Simulation summary

Crystal & Space group & Case & Method & Remark & Surface energy γ [J/m^2] \\
\hline
orthorhombic Ta$_{2}$HfC$_{2}$ (0 1 0) surface & Immm & 4.3 Å slab & vdW-DF3-opt1 & doubtful: it includes the strain energy of another functional's geometry & 2.69 \\